Simulation summary

amorphous Ga2O3, Ga atom (bonded to 4 O; 3.60 Å from the defect) at interstitial H (charge +1; as a hydroxyl; nearest metals Ga at 2.4 Å, Ga at 2.5 Å, Ga at 2.5 Å, Ga at 2.6 Å and Ga at 3.0 Å) by r2SCAN (remark: not checked against measurements; a learned potential made the glass; without the cell's charged background, about 0.2 eV higher per unit of positive charge; with the core hole its sign may differ) -> initial-state Ga 1s core-level shift (CLS) from the mean Ga binding energy in the defect-free film -0.36 eV, ΔEB(Ga 1s, initial state) with respect to the same site in the defect-free cell -0.04 eV